Computed values

| Compound | Symmetry | Functional | Result |
|---|---|---|---|
| rhombohedral Ba5 La3 Te8 | R-3m | r²SCAN+rVV10 | states at the Fermi level per eV per atom of its element (Ba 5d) 0.50; states at the Fermi level per eV per atom of its element (La 5d) 1.07; states at the Fermi level per eV per atom of its element (La 4f) 0.17; states at the Fermi level per eV per atom of its element (Te 5s) 0.002; states at the Fermi level per eV per atom of its element (Te 5p) 0.051 |
| hexagonal Cu1 Ge1 Ti1 | P-62m | r2SCAN | nearest neighbours (Cu–Ge) 2.42 Å; nearest neighbours (Ti–Ge) 2.66 Å |
| tetragonal Co1 Ni12 V3 | P4/mmm | r2SCAN | field gradient Vzz (Co) -3.91 ×10²¹ V/m²; field gradient's asymmetry (Co) 0.00; quadrupole coupling size (Co) 39.7 MHz; highest NQR line (Co) 8.52 MHz |
| monoclinic Ca1 Ga6 Sc5 | C2/m | r2SCAN | mean interband ε2 from 800 to 2500 nm 29 |
| BiSc2MoO8 | Cmmm | r2SCAN | mean Bader charge (Bi) 2.35 e; mean Bader charge (Sc) 2.15 e; mean Bader charge (Mo) 2.86 e; mean Bader charge (O) -1.19 e |
| tetragonal B1 Ir2 Mg1 Ni1 | P4/mmm | r2SCAN | states at the Fermi level per eV per atom of its element (Ni 3d) 0.51; states at the Fermi level per eV per atom of its element (Ir 5d) 0.42; states at the Fermi level per eV per atom of its element (B 2p) 0.042 |
| hexagonal O8 V3 Zn2 | P63mc | r²SCAN+U | electron mass (in the ab plane) 3.0 m_e |
| Zr4CoCuP2 | Pm | r2SCAN | magnetic moment 0.0 μB/atom |
| monoclinic Ni1 Rh1 | C2 | r2SCAN | plasma frequency 4.53 eV; rms Fermi velocity 3.07 ×10⁵ m/s; resistivity times mean free path 8.42 ×10⁻¹⁶ Ω m²; lowest plasma frequency 3.97 eV; highest plasma frequency 5.36 eV; resistivity times mean free path along best axis 6.17 ×10⁻¹⁶ Ω m² |
| orthorhombic Au3 Sr2 Zn2 | Cmcm | r2SCAN | colour CIELAB (L*) 83; colour CIELAB (a*) -2; colour CIELAB (b*) 7; colour CIELAB (C*) 8 |
| tetragonal Ag1 La2 Pd4 Zn3 | P-4m2 | r2SCAN | resistivity times mean free path along worst axis 17.1 ×10⁻¹⁶ Ω m² |
| Sr2NiRh3Sb4 | P-4m2 | r2SCAN | volume 22 Å³/atom |
| hexagonal B2 Ir3 Lu1 | P6/mmm | r2SCAN | bulk modulus 271 GPa |
| orthorhombic Al1 Ir1 La1 | Pbcm | r2SCAN | field gradient Vzz (La) -9.91 ×10²¹ V/m²; field gradient's asymmetry (La) 0.76; quadrupole coupling size (La) 49.3 MHz; highest NQR line (La) 9.92 MHz; field gradient Vzz (Al) -2.43 ×10²¹ V/m²; field gradient's asymmetry (Al) 0.07 |
| orthorhombic Cl2 Fe1 O2 Sc1 | Pmm2 | r²SCAN+U+rVV10 | electrons per atom (filled shells, Cl 3p) 5.5; band centre from the valence band top (filled shells, Cl 3p) -1.49 eV |
| orthorhombic Ca8 Cu3 In4 N5 | Immm | r2SCAN | reflectance (450 nm) 48 %; reflectance (550 nm) 47 %; reflectance (633 nm) 47 %; reflectance (650 nm) 49 % |
| hexagonal Bi1 Cs2 K1 | P63/mmc | r²SCAN+rVV10 | hole mass (in the ab plane) 1.8 m_e; hole mass (along c) 1.9 m_e |
| trigonal Br9 Cs3 Ge2 | P3m1 | r²SCAN+rVV10 | energy above hull 0.0 meV/atom; cohesive energy 2.99 eV/atom; density 4.48 g/cm³ |
| Na3ZrV2S6 | C2/m | r2SCAN | largest spin moment within a sphere 2.01 μB |
| cubic Ni1 O6 Pb2 Te1 | Fm-3m | HSE06 | sizes of the largest moments within atomic spheres (Ni) 1.73 μB |
| monoclinic La1 N6 Y5 | C2/m | HSE06 | calculated least direct gap 1.27 eV; calculated band gap with spin-orbit coupling 1.07 eV |
| monoclinic La2ZnMnO6 | - | HSE06 | calculated least direct gap 3.56 eV |
| SrCaAuP | F-43m | r2SCAN | r2SCAN gap without the coupling 0.72 eV |
| orthorhombic Na2 O2 Pd1 Rb1 | Pnnm | r2SCAN | electron mass (along b) 4.7 m_e; electron mass (along a) 21 m_e |
| tetragonal Cl4 Cs1 H2 Rb1 | I422 | r2SCAN | r2SCAN gap without the coupling 6.20 eV |
| orthorhombic N7 Pa3 Pu1 | Cmcm | r2SCAN | electrons per atom (filled shells, Pu 5f) 5.0; band centre from the valence band top (filled shells, Pu 5f) -1.67 eV; electrons per atom (filled shells, N 2p) 3.6; band centre from the valence band top (filled shells, N 2p) -2.78 eV |
| rhombohedral I6 Nb1 O18 Rb2 | R-3 | r2SCAN | mean Bader charge (Rb) 0.90 e; mean Bader charge (Nb) 2.63 e; mean Bader charge (I) 2.69 e; mean Bader charge (O) -1.14 e |
| NaEuTi2O6 | Pmn21 | r2SCAN | magnetisation 0.63 T |
| NiIrSe4 | C2/m | r²SCAN+rVV10 | absorption of a small sphere in water (400 to 700 nm) 18 μm²/μm³; absorption of a small sphere in water (700 to 1350 nm) 5.5 μm²/μm³ |
| ThCoBN | P4/nmm | r2SCAN | nearest neighbours (B–N) 1.54 Å; nearest neighbours (Co–B) 2.10 Å; nearest neighbours (Th–N) 2.50 Å |
| La2NiO4 | I4/mmm | r²SCAN+U | hole mass (in the ab plane) 0.67 m_e |
| rhombohedral Al1 Pd2 Zr1 | R-3m | r2SCAN | states at the Fermi level 0.52 per eV per atom |